| compound | symmetry | system | theory | result |
|---|---|---|---|---|
| hexagonal ScCuGe | P-62m | (11-21) face, terminated by 2 Ge, with 2 Sc beneath | DFT (r2SCAN) | work function φ 4.3 eV |
| triclinic Tl2(IO3)3 | P-1 | F substitutional on O (F_O), Wyckoff position 2i (0.32, 0.84, 0.33) | r2SCAN with HSE06 band edges | number of unpaired electrons in the +1 charge state 0.00; number of unpaired electrons in the 0 charge state 1; number of unpaired electrons in the -1 charge state 0.00 |